Crystal	Space group	Case	Theory	Electronic density of states near the Fermi level (within about 0.4 eV) [states/eV per atom]
TiRuIrSn	I-4m2	neutral Ir-on-Ru antisite, 32-atom cell	r²SCAN	0.326